crystal  symmetry  method  average volume per atom [A^3/atom]
Cd5SSeTe3  R3m, #160  DFT (r2SCAN)  31.9